Simulation summary

With r2SCAN with a full core hole, we obtain for an O atom (of a hydroxyl; neighbours In at 2.18 Å (which has 5 O), In at 2.18 Å (6 O), In at 2.39 Å (6 O); H at 0.976 Å; 0.98 Å from the defect) at interstitial H (charge +1; as a hydroxyl; nearest metals In at 2.5 Å, In at 2.6 Å, In at 2.7 Å, Ga at 2.8 Å and Ga at 2.8 Å) in amorphous In-Ga oxide (In:Ga = 1:1) (remark: such values missed their lab check; a learned potential made the glass; includes a lasting rearrangement of the glass) an O K-edge absorption onset shift relative to the same atom without the defect of 2.34 eV and a ΔE_centroid (O K-edge XAS, relative to the same atom without the defect) of 1.02 eV.
Calculations on an O atom (neighbours Ga at 1.87 Å (which has 4 O), Ga at 1.88 Å (4 O), In at 2.16 Å (5 O); 2.72 Å from the defect) at an O vacancy (charge +2; the missing O was bonded to 2 In and 1 Ga; nearest metals In at 2.2 Å, Ga at 2.8 Å, In at 3.0 Å, Zn at 3.2 Å and Ga at 3.3 Å) in In-Ga-Zn oxide (amorphous, 1:3:2 metal atomic ratio) with r2SCAN with half a core hole (remark: such values missed their lab check; a learned potential made the glass) yield an O K-edge absorption onset shift relative to the same atom without the defect of -0.75 eV and a ΔE_centroid (O K-edge XAS, relative to the same atom without the defect) of -0.18 eV.
With r2SCAN with half a core hole, we obtain for an O atom (neighbours Ga at 1.80 Å (which has 4 O), In at 2.09 Å (5 O), In at 2.15 Å (5 O); 3.24 Å from the defect) at an O vacancy (charge +2; the missing O was bonded to 2 Ga and 1 Zn; nearest metals Ga at 1.7 Å, Ga at 2.3 Å, Zn at 2.5 Å, Ga at 3.4 Å and Zn at 3.7 Å) in In-Ga-Zn oxide (amorphous, 2:3:1 metal atomic ratio) (remark: such values missed their lab check; a learned potential made the glass; includes a lasting rearrangement of the glass) an O K-edge absorption onset shift relative to the same atom without the defect of -1.10 eV and a ΔE_centroid (O K-edge XAS, relative to the same atom without the defect) of -0.13 eV.
Calculations on an O atom (neighbours Zn at 1.81 Å (which has 3 O), Ga at 1.84 Å (4 O), In at 2.07 Å (4 O); 2.31 Å from the defect) at an O vacancy (charge +2; the missing O was bonded to 2 In and 2 Zn; nearest metals In at 2.4 Å, Zn at 2.4 Å, Zn at 2.5 Å, In at 2.7 Å and Ga at 3.4 Å) in low-density a-InGaZnO4 model with ρ = 5.24 g·cm⁻³ with r2SCAN with half a core hole (remark: such values missed their lab check; a learned potential made the glass) yield an O K-edge absorption onset shift relative to the same atom without the defect of 0.17 eV and a ΔE_centroid (O K-edge XAS, relative to the same atom without the defect) of -0.07 eV.
Calculations on an O atom (neighbours Ga at 1.90 Å (which has 5 O), Ga at 1.91 Å (4 O), In at 2.25 Å (6 O), In at 2.43 Å (6 O); 3.97 Å from the defect) at an O vacancy (charge +2; the missing O was bonded to 1 In and 2 Ga; nearest metals Ga at 2.1 Å, In at 2.4 Å, Ga at 2.6 Å, In at 3.3 Å and In at 3.3 Å) in amorphous In-Ga oxide (In:Ga = 2:1) with LAK with a full core hole on r2SCAN geometries (remark: such values missed their lab check; a learned potential made the glass) yield an O K-edge absorption onset shift relative to the same atom without the defect of 0.30 eV and a ΔE_centroid (O K-edge XAS, relative to the same atom without the defect) of 0.04 eV.
Calculations on an O atom (neighbours Ga at 1.88 Å (which has 4 O), Zn at 1.92 Å (3 O), In at 2.06 Å (4 O); 2.83 Å from the defect) at an O vacancy (charge +2; the missing O was bonded to 2 In and 1 Zn; nearest metals In at 2.2 Å, In at 2.3 Å, Zn at 2.5 Å, Zn at 2.9 Å and Ga at 3.5 Å) in amorphous In-Ga-Zn oxide (In:Ga:Zn = 2:1:2) with r2SCAN with a full core hole (remark: such values missed their lab check; a learned potential made the glass) yield an O K-edge absorption onset shift relative to the same atom without the defect of -0.05 eV and a ΔE_centroid (O K-edge XAS, relative to the same atom without the defect) of -0.07 eV.
With r2SCAN with a full core hole, we obtain for an O atom (neighbours Zn at 2.08 Å (which has 4 O), In at 2.15 Å (6 O), In at 2.18 Å (6 O), In at 2.23 Å (6 O); 2.7 Å from the defect) at an O vacancy (charge +2; the missing O was bonded to 1 Ga and 3 Zn; nearest metals Zn at 2.4 Å, Zn at 2.5 Å, Zn at 2.6 Å, Ga at 2.7 Å and In at 3.1 Å) in In-Ga-Zn oxide (amorphous, 3:2:1 metal atomic ratio) (remark: such values missed their lab check; a learned potential made the glass) an O K-edge absorption onset shift relative to the same atom without the defect of 0.16 eV and a ΔE_centroid (O K-edge XAS, relative to the same atom without the defect) of -0.13 eV.
With LAK with a full core hole on r2SCAN geometries, we obtain for an O atom (neighbours Zn at 1.89 Å (which has 3 O), Zn at 1.99 Å (4 O), In at 2.16 Å (4 O), In at 2.28 Å (6 O); 2.69 Å from the defect) at an O vacancy (charge 0; the missing O was bonded to 2 In and 2 Zn; nearest metals Zn at 1.6 Å, In at 1.9 Å, In at 2.2 Å, Zn at 2.4 Å and In at 3.5 Å) in In-Ga-Zn oxide (amorphous, 2:1:1 metal atomic ratio) (remark: such values missed their lab check; a learned potential made the glass) an O K-edge absorption onset shift relative to the same atom without the defect of -0.74 eV and a ΔE_centroid (O K-edge XAS, relative to the same atom without the defect) of -0.10 eV.